Compound & Symmetry & System & Theory & Remark & Mean phonon-defect scattering rate from the force-constant change alone (0.5 THz) [ns⁻¹] & Mean phonon-defect scattering rate from the force-constant change alone (1 THz) [ns⁻¹] & Mean phonon-defect scattering rate from the force-constant change alone (1.5 THz) [ns⁻¹] & Mean phonon-defect scattering rate from the force-constant change alone (2 THz) [ns⁻¹] \\
\hline
ZnInGaO$_{4}$ (indium gallium zinc oxide) & R3m & Mg interstitial (Mg$_{i}$), ordered model, q = +2, n$_{def}$ = 1×10²⁰ cm⁻³, without phonon-carrier scattering & HSE06 (partly with r2SCAN force constants) + T-matrix and Boltzmann transport & the same calculation in r2SCAN missed its lab check on dopants that give free carriers; the defect's scattering is probably a little low; the real, disordered material conducts heat much less well & 0.027 & 0.44 & 3.1 & 9.3 \\